Computed values

AlSr2LiSi2 (No. 26) by r²SCAN → calculated band gap 0.00 eV
SnBrF (P212121) by r2SCAN+rVV10 → formation energy -1.60 eV/atom